Calculated properties

AM05 gives orthorhombic LAO (Imma) a computed band gap of 3.76 eV. As measured, LaAlO3 (perovskite) has a band gap of 5.6 eV (d-state bandgap).
HISS predicts that cubic Hf₃Rh (Fm3̄m) (remark: without LO-TO splitting) has a highest zone-center phonon of 134 cm-1.
SevenNet-l3i5 (machine-learned potential) gives triclinic TaTi₅ (P1̄) a lowest optical phonon at the zone centre (negative if imaginary) of -44.14 cm⁻¹.
LAK predicts that trigonal Ge₂LaNi₂Zr (P3̄m1) has a formation energy of -0.74 eV/atom.